Formula  Symmetry  Case  Theory  Result
Fe$_7$Co  P4/mmm, tetragonal  -  DFT-PBEsol  DOS within ~0.4 eV of E$_F$ 0.864 states/eV per atom; spin polarization near the Fermi level 23.98 %; maximum atom-resolved spin moment 2.402 Bohr magnetons
pyrite-type RuO$_2$  -  -  SG4  DOS within ~0.4 eV of E$_F$ 0.536 states/eV per atom
Cu$_5$Sn  F-43m, cubic  zinc substitutional on tin (ZnSn), 1 out of 4  DFT (LDA)  DOS within ~0.4 eV of E$_F$ 0.378 states/eV per atom
Hf$_4$S$_5$Se$_2$Te  Cm, monoclinic  bromine substitutional on sulfur (BrS) (site 2 of 5), 1 out of 20  MS-PBEl  DOS within ~0.4 eV of E$_F$ 0.228 states/eV per atom
Sr3Ga2Al2  C2/m  Tl substituting for Al, 1 in 8  DFT-PBEsol  DOS within ~0.4 eV of E$_F$ 0.650 states/eV per atom
Sr$_2$Pd$_4$P$_3$Sb  P-4m2, tetragonal  lead substitutional on antimony (PbSb), 1 out of 4  hybrid DFT (HSE06)  DOS within ~0.4 eV of E$_F$ 0.400 states/eV per atom
Sc$_3$AsS$_2$  C2/m, monoclinic  -  DFT-PBEsol  DOS within ~0.4 eV of E$_F$ 0.435 states/eV per atom
CaLaRh$_4$In$_2$  P-6m2, hexagonal  -  MS-B86bl  DOS within ~0.4 eV of E$_F$ 0.716 states/eV per atom